Relaxed structures from a DFT study of Fe on Ge's site at the 30° Shockley partial in Ge (Fd-3m)

They can include metastable forms and reference structures, such as a clean host or a free molecule. Learned potentials proposed many of the starting structures, and made any amorphous part.

The defect in the dipole's cell (FeGe575, net moment 4 μB), relaxed in r2SCAN:
576
Lattice="21.4749 -19.7064 0.976 20.3655 19.7064 -0.8394 0 0 16.0607" pbc="T T T"
Ge 12.514 9.427 -0.337
Ge 28.787 10.22 -0.262
Ge 17.226 6.147 -0.161
Ge 26.512 6.948 -0.175
Ge 26.48 9.398 -0.191
Ge 14.852 10.244 -0.214
Ge 14.877 12.717 -0.19
Ge 17.278 3.688 -0.092
Ge 24.25 3.681 -0.071
Ge 24.2 6.134 -0.129
Ge 19.549 6.959 -0.131
Ge 19.527 9.418 -0.148
Ge 21.849 10.232 -0.142
Ge 21.854 12.69 -0.113
Ge 17.219 13.521 -0.124
Ge 24.17 13.508 -0.14
Ge 24.205 15.966 -0.074
Ge 21.944 2.859 -0.049
Ge 17.277 15.982 -0.046
Ge 19.618 16.809 -0.022
Ge 19.742 -0.416 0.086
Ge 15.197 0.405 0.073
Ge 22.04 0.404 0.064
Ge 12.933 -0.431 0.154
Ge 12.969 -2.904 0.287
Ge 26.89 -2.86 0.268
Ge 29.328 -6.946 0.424
Ge 10.749 -6.308 0.461
Ge 31.661 -6.084 0.527
Ge 10.74 -3.9 0.46
Ge 31.663 -3.585 0.464
Ge 8.419 -7.046 0.596
Ge 6.142 -2.901 0.705
Ge 34.026 -2.804 0.873
Ge 6.202 -0.414 0.879
Ge 3.946 0.425 0.977
Ge 41.288 -0.424 1.111
Ge 39.003 0.421 1.172
Ge 4.233 2.884 1.202
Ge 6.603 3.686 1.282
Ge 34.228 -0.341 1.352
Ge 6.65 6.154 1.368
Ge 34.589 3.772 1.452
Ge 34.611 6.21 1.528
Ge 8.999 6.942 1.58
Ge 11.347 10.275 1.641
Ge 32.264 3.123 1.651
Ge 13.713 6.139 1.747
Ge 30.005 6.932 1.715
Ge 29.966 9.396 1.718
Ge 9.599 -0.657 1.795
Ge 11.434 2.81 1.753
Ge 13.754 3.671 1.833
Ge 27.69 6.127 1.82
Ge 16.041 6.962 1.829
Ge 16.029 9.428 1.807
Ge 25.32 10.218 1.823
Ge 25.316 12.669 1.847
Ge 18.458 2.863 1.94
Ge 25.432 2.861 1.935
Ge 20.771 3.679 1.946
Ge 27.743 3.674 1.899
Ge 20.717 6.136 1.885
Ge 23.032 6.95 1.876
Ge 23.006 9.405 1.861
Ge 18.359 10.239 1.856
Ge 18.374 12.702 1.887
Ge 20.702 13.517 1.904
Ge 30.083 -0.365 2.031
Ge 25.544 0.404 2.02
Ge 20.751 15.976 1.978
Ge 23.075 16.804 1.958
Ge 16.284 -0.42 2.134
Ge 23.245 -0.42 2.059
Ge 11.747 0.381 2.134
Ge 18.583 0.408 2.092
Ge 18.762 -16.812 2.188
Ge 21.087 -15.985 2.169
Ge 21.143 -13.526 2.244
Ge 21.067 -3.69 2.209
Ge 16.42 -2.877 2.225
Ge 23.378 -2.874 2.213
Ge 16.544 -12.678 2.295
Ge 23.47 -12.708 2.261
Ge 16.534 -10.231 2.327
Ge 23.485 -10.245 2.294
Ge 18.844 -9.415 2.289
Ge 25.814 -9.43 2.343
Ge 18.816 -6.962 2.278
Ge 25.801 -6.965 2.323
Ge 14.174 -6.17 2.346
Ge 21.128 -6.146 2.267
Ge 14.128 -3.714 2.292
Ge 28.089 -3.669 2.32
Ge 32.198 0.76 2.343
Ge 28.13 -6.138 2.403
Ge 9.582 -3.015 2.434
Ge 30.411 -2.797 2.398
Ge 30.494 -10.276 2.51
Ge 11.901 -9.471 2.455
Ge 11.883 -7.029 2.479
Ge 32.84 -6.942 2.57
Ge 7.258 -6.228 2.614
Ge 7.278 -3.787 2.656
Ge 35.184 -6.144 2.78
Ge 7.577 0.372 2.803
Ge 35.225 -3.668 2.866
Ge 37.601 -2.889 2.945
Ge 2.829 -0.429 2.978
Ge 0.545 0.417 3.037
Ge 37.877 -0.431 3.171
Ge 35.619 0.416 3.272
Ge 7.801 2.821 3.271
Ge 35.683 2.898 3.435
Ge 10.177 6.082 3.624
Ge 33.46 7.01 3.558
Ge 10.172 3.584 3.686
Fe 31.111 3.732 3.654
Ge 31.191 6.131 3.714
Ge 12.512 6.941 3.726
Ge 12.515 9.428 3.678
Ge 28.797 10.217 3.733
Ge 26.518 6.952 3.827
Ge 26.484 9.404 3.818
Ge 14.85 10.25 3.8
Ge 14.869 12.726 3.825
Ge 28.905 2.837 3.911
Ge 14.949 2.854 3.885
Ge 17.271 3.68 3.925
Ge 24.257 3.677 3.936
Ge 17.219 6.142 3.854
Ge 24.207 6.133 3.88
Ge 19.543 6.956 3.883
Ge 19.526 9.415 3.865
Ge 21.848 10.232 3.87
Ge 21.86 12.692 3.898
Ge 17.212 13.524 3.897
Ge 24.18 13.509 3.87
Ge 24.225 15.969 3.934
Ge 28.843 0.384 4.004
Ge 21.952 2.86 3.962
Ge 17.262 15.986 3.979
Ge 19.602 16.81 4
Ge 26.596 -0.452 4.084
Ge 19.791 -0.414 4.09
Ge 15.072 0.401 4.122
Ge 22.089 0.405 4.067
Ge 22.219 -16.817 4.169
Ge 17.626 -15.973 4.22
Ge 24.56 -15.988 4.194
Ge 17.593 -3.695 4.233
Ge 24.547 -3.712 4.246
Ge 19.896 -2.87 4.205
Ge 12.765 -0.457 4.232
Ge 17.677 -13.517 4.288
Ge 24.623 -13.526 4.273
Ge 19.992 -12.702 4.262
Ge 26.962 -12.715 4.341
Ge 19.995 -10.244 4.294
Ge 15.377 -9.423 4.348
Ge 22.314 -9.43 4.299
Ge 15.348 -6.973 4.341
Ge 22.288 -6.974 4.285
Ge 24.609 -6.165 4.314
Ge 17.653 -6.149 4.287
Ge 12.971 -2.906 4.309
Ge 26.859 -2.887 4.289
Ge 13.077 -10.262 4.43
Ge 26.988 -10.244 4.366
Ge 29.333 -6.943 4.439
Ge 29.326 -9.428 4.488
Ge 10.702 -6.181 4.484
Ge 31.669 -6.087 4.538
Ge 10.684 -3.717 4.491
Ge 31.68 -3.59 4.471
Ge 8.412 -7.037 4.601
Ge 6.185 -2.932 4.708
Ge 6.399 -0.463 4.824
Ge 34.054 -2.816 4.869
Ge 4.098 0.405 4.94
Ge 32.26 0.753 4.926
Ge 41.221 -0.424 5.168
Ge 38.934 0.421 5.239
Ge 4.256 2.875 5.204
Ge 34.398 -0.363 5.25
Ge 6.617 3.678 5.276
Ge 6.66 6.149 5.372
Ge 34.573 3.798 5.463
Ge 34.614 6.231 5.548
Ge 9.005 6.941 5.589
Ge 32.246 3.111 5.655
Ge 29.983 6.958 5.711
Ge 29.957 9.413 5.723
Ge 11.346 10.277 5.656
Ge 11.404 2.792 5.783
Ge 13.702 6.126 5.766
Ge 27.676 6.13 5.826
Ge 16.033 6.955 5.844
Ge 16.026 9.422 5.818
Ge 25.317 10.216 5.834
Ge 30.244 -0.343 5.915
Ge 13.737 3.653 5.853
Ge 27.693 3.675 5.867
Ge 20.718 6.137 5.897
Ge 23.033 6.949 5.884
Ge 23.005 9.404 5.873
Ge 18.359 10.233 5.869
Ge 18.379 12.696 5.897
Ge 25.31 12.665 5.866
Ge 20.706 13.515 5.913
Ge 18.462 2.864 5.951
Ge 25.4 2.858 5.962
Ge 20.774 3.68 5.957
Ge 20.759 15.975 5.983
Ge 23.086 16.805 5.962
Ge 16.322 -0.422 6.1
Ge 23.213 -0.423 6.114
Ge 18.611 0.409 6.075
Ge 25.5 0.403 6.089
Ge 18.749 -16.812 6.21
Ge 21.078 -15.982 6.191
Ge 21.062 -3.692 6.228
Ge 16.425 -2.878 6.232
Ge 23.372 -2.877 6.233
Ge 21.138 -13.523 6.264
Ge 16.551 -12.674 6.316
Ge 23.465 -12.702 6.281
Ge 16.535 -10.227 6.347
Ge 23.485 -10.24 6.311
Ge 18.845 -9.415 6.309
Ge 18.813 -6.962 6.299
Ge 25.808 -6.958 6.338
Ge 21.124 -6.148 6.287
Ge 14.134 -3.717 6.312
Ge 28.104 -3.655 6.332
Ge 11.573 0.355 6.256
Ge 11.901 -9.475 6.442
Ge 25.816 -9.425 6.361
Ge 11.887 -7.035 6.442
Ge 14.179 -6.172 6.354
Ge 28.141 -6.128 6.417
Ge 30.439 -2.781 6.396
Ge 30.495 -10.277 6.524
Ge 32.836 -6.941 6.589
Ge 7.25 -6.234 6.631
Ge 9.548 -3.004 6.581
Ge 7.255 -3.795 6.703
Ge 35.178 -6.141 6.8
Ge 35.216 -3.664 6.893
Ge 2.897 -0.426 6.933
Ge 7.391 0.41 6.926
Ge 37.581 -2.878 6.971
Ge 0.61 0.417 7.005
Ge 37.731 -0.408 7.231
Ge 9.528 -0.651 7.256
Ge 7.766 2.844 7.304
Ge 35.427 0.462 7.35
Ge 35.645 2.925 7.465
Ge 10.169 6.086 7.643
Ge 33.435 7.011 7.578
Ge 10.154 3.591 7.707
Ge 31.139 3.721 7.747
Ge 31.135 6.177 7.717
Ge 12.507 6.942 7.742
Ge 12.515 9.427 7.692
Ge 28.781 10.229 7.739
Ge 26.505 6.949 7.836
Ge 26.477 9.4 7.83
Ge 14.853 10.244 7.811
Ge 14.877 12.718 7.833
Ge 14.964 2.854 7.897
Ge 28.854 2.896 7.884
Ge 17.278 3.689 7.937
Ge 17.225 6.148 7.868
Ge 24.194 6.134 7.895
Ge 19.548 6.959 7.897
Ge 19.527 9.418 7.881
Ge 21.848 10.232 7.885
Ge 21.853 12.69 7.915
Ge 17.22 13.521 7.904
Ge 24.17 13.508 7.887
Ge 29.062 0.449 7.952
Ge 21.934 2.858 7.983
Ge 24.236 3.68 7.958
Ge 17.278 15.983 7.982
Ge 24.204 15.966 7.954
Ge 19.619 16.809 8.007
Ge 19.74 -0.417 8.12
Ge 26.757 -0.41 8.065
Ge 15.197 0.405 8.104
Ge 22.037 0.403 8.098
Ge 22.235 -16.817 8.174
Ge 17.611 -15.976 8.238
Ge 24.574 -15.991 8.196
Ge 19.886 -2.872 8.223
Ge 12.933 -0.431 8.183
Ge 17.672 -13.519 8.311
Ge 24.63 -13.529 8.281
Ge 19.989 -12.701 8.282
Ge 19.999 -10.242 8.312
Ge 22.318 -9.424 8.316
Ge 22.299 -6.965 8.3
Ge 17.64 -6.149 8.305
Ge 24.622 -6.149 8.328
Ge 17.584 -3.693 8.251
Ge 24.566 -3.689 8.259
Ge 12.969 -2.903 8.317
Ge 26.887 -2.862 8.3
Ge 26.97 -12.723 8.35
Ge 26.99 -10.251 8.379
Ge 13.055 -10.248 8.449
Ge 15.364 -9.427 8.366
Ge 15.335 -6.977 8.36
Ge 29.326 -9.432 8.502
Ge 29.329 -6.946 8.456
Ge 10.749 -6.308 8.489
Ge 10.74 -3.9 8.488
Ge 31.665 -3.585 8.493
Ge 8.415 -7.04 8.607
Ge 31.662 -6.084 8.555
Ge 6.141 -2.901 8.731
Ge 34.037 -2.825 8.906
Ge 6.202 -0.414 8.908
Ge 3.946 0.425 9.006
Ge 41.29 -0.425 9.137
Ge 39.004 0.42 9.196
Ge 4.235 2.884 9.23
Ge 6.604 3.685 9.311
Ge 34.259 -0.378 9.376
Ge 6.651 6.153 9.398
Ge 34.564 3.775 9.521
Ge 34.588 6.213 9.568
Ge 8.999 6.941 9.609
Ge 29.954 7.023 9.714
Ge 29.943 9.456 9.731
Ge 11.347 10.274 9.67
Ge 9.598 -0.658 9.823
Ge 11.434 2.81 9.783
Ge 32.265 2.998 9.767
Ge 13.713 6.139 9.777
Ge 27.667 6.154 9.841
Ge 16.029 9.43 9.836
Ge 25.319 10.22 9.849
Ge 13.754 3.672 9.863
Ge 27.704 3.7 9.902
Ge 20.715 6.137 9.915
Ge 16.041 6.964 9.858
Ge 23.03 6.952 9.903
Ge 23.005 9.406 9.889
Ge 18.36 10.239 9.885
Ge 18.374 12.701 9.916
Ge 25.316 12.67 9.874
Ge 20.703 13.516 9.933
Ge 30.084 -0.392 10.046
Ge 18.454 2.864 9.971
Ge 25.412 2.866 9.965
Ge 20.766 3.681 9.978
Ge 20.752 15.976 10.007
Ge 23.076 16.802 9.987
Ge 23.249 -0.417 10.094
Ge 18.582 0.41 10.124
Ge 25.548 0.411 10.053
Ge 18.764 -16.814 10.215
Ge 21.089 -15.985 10.196
Ge 21.067 -3.689 10.24
Ge 23.379 -2.871 10.245
Ge 16.284 -0.419 10.166
Ge 11.746 0.381 10.163
Ge 21.145 -13.527 10.276
Ge 16.531 -12.684 10.334
Ge 23.471 -12.709 10.293
Ge 23.484 -10.247 10.326
Ge 18.84 -9.418 10.322
Ge 18.814 -6.964 10.309
Ge 21.127 -6.145 10.298
Ge 14.128 -3.711 10.323
Ge 16.42 -2.875 10.256
Ge 16.529 -10.235 10.361
Ge 25.813 -9.432 10.374
Ge 25.799 -6.968 10.354
Ge 14.174 -6.165 10.377
Ge 28.127 -6.145 10.435
Ge 28.083 -3.679 10.351
Ge 30.403 -2.817 10.428
Ge 32.235 0.638 10.386
Ge 30.494 -10.278 10.54
Ge 11.898 -9.46 10.486
Ge 11.883 -7.022 10.51
Ge 9.582 -3.015 10.463
Ge 32.842 -6.945 10.6
Ge 7.258 -6.228 10.637
Ge 7.278 -3.788 10.682
Ge 35.19 -6.159 10.81
Ge 7.576 0.369 10.833
Ge 35.237 -3.691 10.895
Ge 37.607 -2.893 10.975
Ge 2.83 -0.43 11.007
Ge 0.545 0.415 11.066
Ge 37.892 -0.434 11.199
Ge 35.636 0.404 11.299
Ge 7.801 2.82 11.302
Ge 35.707 2.889 11.467
Ge 33.433 7.014 11.595
Ge 10.172 3.583 11.716
Ge 31.095 3.891 11.715
Ge 10.177 6.081 11.654
Ge 31.096 6.296 11.725
Ge 12.515 9.428 11.709
Ge 12.512 6.941 11.756
Ge 26.48 9.415 11.849
Ge 14.851 10.247 11.832
Ge 28.787 10.242 11.767
Ge 14.948 2.856 11.916
Ge 28.868 2.893 11.903
Ge 17.219 6.144 11.885
Ge 24.2 6.139 11.911
Ge 19.545 6.957 11.915
Ge 26.507 6.965 11.858
Ge 19.527 9.417 11.896
Ge 21.85 10.232 11.902
Ge 14.871 12.72 11.86
Ge 21.861 12.691 11.929
Ge 17.213 13.521 11.928
Ge 24.182 13.507 11.902
Ge 28.904 0.422 12.031
Ge 21.948 2.863 11.995
Ge 17.269 3.683 11.957
Ge 24.25 3.683 11.97
Ge 17.265 15.983 12.01
Ge 24.226 15.967 11.965
Ge 19.605 16.807 12.031
Ge 19.792 -0.413 12.12
Ge 26.639 -0.412 12.113
Ge 22.09 0.408 12.098
Ge 22.224 -16.819 12.195
Ge 17.642 -15.976 12.248
Ge 24.564 -15.99 12.222
Ge 19.896 -2.868 12.236
Ge 15.071 0.403 12.153
Ge 17.677 -13.52 12.32
Ge 24.625 -13.528 12.303
Ge 19.993 -12.7 12.292
Ge 19.998 -10.242 12.325
Ge 22.317 -9.425 12.329
Ge 22.294 -6.967 12.315
Ge 24.616 -6.153 12.344
Ge 17.652 -6.148 12.318
Ge 17.594 -3.694 12.263
Ge 24.56 -3.695 12.277
Ge 12.97 -2.903 12.339
Ge 26.874 -2.861 12.317
Ge 12.764 -0.455 12.263
Ge 26.964 -12.716 12.371
Ge 26.989 -10.245 12.396
Ge 15.37 -9.421 12.379
Ge 15.347 -6.971 12.372
Ge 13.071 -10.262 12.461
Ge 29.327 -9.431 12.518
Ge 29.335 -6.947 12.469
Ge 10.701 -6.175 12.515
Ge 10.683 -3.713 12.522
Ge 31.685 -3.597 12.503
Ge 8.406 -7.021 12.633
Ge 31.672 -6.09 12.567
Ge 6.188 -2.938 12.74
Ge 34.074 -2.85 12.901
Ge 6.4 -0.468 12.856
Ge 32.31 0.632 12.948
Ge 4.098 0.402 12.971
Ge 41.226 -0.427 13.2
Ge 4.256 2.873 13.235
Ge 34.449 -0.418 13.283
Ge 38.94 0.417 13.272
Ge 6.617 3.676 13.307
Ge 6.66 6.148 13.402
Ge 34.594 3.781 13.49
Ge 32.301 2.988 13.593
Ge 34.598 6.216 13.574
Ge 9.004 6.94 13.62
Ge 11.346 10.276 13.687
Ge 11.403 2.792 13.815
Ge 13.702 6.127 13.797
Ge 29.954 7.024 13.769
Ge 29.945 9.456 13.768
Ge 13.736 3.654 13.884
Ge 27.706 3.702 13.911
Ge 20.72 6.138 13.93
Ge 27.666 6.155 13.862
Ge 16.034 6.955 13.876
Ge 23.035 6.951 13.921
Ge 16.027 9.423 13.851
Ge 23.006 9.405 13.907
Ge 18.36 10.233 13.901
Ge 25.319 10.216 13.872
Ge 18.379 12.695 13.929
Ge 25.31 12.666 13.9
Ge 20.707 13.515 13.945
Ge 30.264 -0.363 13.959
Ge 18.462 2.866 13.983
Ge 25.413 2.868 13.986
Ge 20.774 3.682 13.99
Ge 20.76 15.974 14.016
Ge 23.087 16.804 13.994
Ge 16.322 -0.42 14.13
Ge 23.223 -0.417 14.141
Ge 18.611 0.411 14.104
Ge 25.513 0.413 14.117
Ge 18.767 -16.817 14.235
Ge 21.089 -15.984 14.218
Ge 21.142 -13.524 14.292
Ge 16.538 -12.681 14.341
Ge 23.467 -12.702 14.31
Ge 23.485 -10.24 14.341
Ge 18.842 -9.416 14.338
Ge 18.813 -6.963 14.329
Ge 21.125 -6.146 14.316
Ge 14.134 -3.714 14.343
Ge 21.065 -3.69 14.258
Ge 16.425 -2.876 14.262
Ge 23.376 -2.871 14.263
Ge 11.572 0.355 14.288
Ge 16.531 -10.232 14.375
Ge 25.816 -9.425 14.391
Ge 25.807 -6.959 14.367
Ge 14.179 -6.167 14.384
Ge 28.139 -6.132 14.444
Ge 28.102 -3.66 14.36
Ge 30.434 -2.798 14.427
Ge 11.9 -9.465 14.474
Ge 11.889 -7.029 14.473
Ge 30.495 -10.279 14.555
Ge 32.836 -6.943 14.622
Ge 9.548 -3.004 14.614
Ge 7.253 -6.238 14.673
Ge 7.256 -3.798 14.74
Ge 35.179 -6.149 14.839
Ge 35.218 -3.675 14.933
Ge 37.582 -2.882 15.003
Ge 2.897 -0.427 14.966
Ge 0.61 0.416 15.038
Ge 7.39 0.408 14.958
Ge 9.527 -0.652 15.289
Ge 37.74 -0.413 15.268
Ge 7.764 2.843 15.335
Ge 35.437 0.454 15.388
Ge 35.681 2.918 15.473
Ge 33.438 7.007 15.607
Ge 10.153 3.591 15.739
Ge 31.164 3.7 15.656
Ge 10.168 6.086 15.674
Ge 31.142 6.157 15.715
Ge 12.506 6.942 15.773
Ge 14.963 2.854 15.927
Ge 28.877 2.898 15.913
Ge 29.071 0.451 15.983
Ge 26.764 -0.409 16.093
Ge 22.236 -16.818 16.207
Ge 24.575 -15.992 16.228
Ge 17.633 -15.978 16.26
Ge 17.675 -13.52 16.333
Ge 24.63 -13.529 16.311
Ge 19.991 -12.7 16.307
Ge 20 -10.242 16.339
Ge 22.319 -9.423 16.345
Ge 22.301 -6.964 16.33
Ge 17.641 -6.148 16.334
Ge 17.585 -3.693 16.28
Ge 24.568 -3.687 16.289
Ge 19.887 -2.871 16.252
Ge 26.97 -12.723 16.38
Ge 26.99 -10.25 16.409
Ge 15.364 -9.427 16.393
Ge 15.335 -6.977 16.388
Ge 24.623 -6.147 16.358
Ge 13.057 -10.252 16.476
Ge 29.326 -9.431 16.532
